First-principles data

crystal	symmetry	system	method	result
ZrTi3Si4	Pm	+1.2% biaxial strain in the (001) plane	PBEsol	unit-cell edge length a 5.117 angstrom; length of lattice vector b 3.706 angstrom; unit-cell edge length c 6.527 angstrom; mass per unit volume 4.658 g/cc; average nearest-neighbor distance 2.514 angstrom; shortest Ti–neighbor distance in the first coordination shell 2.559 angstrom
Li$_4$InVO$_6$	#8	-	LAK	calculated lowest direct bandgap 2.922 eV
Al$_2$NCl	-	isolated sheet	GLLB-SC	calculated energy gap 4.4 eV
NiAs-type RhBi	-	-	PBEsol	lowest zone-centre optic mode frequency (negative when imaginary) 91.29 1/cm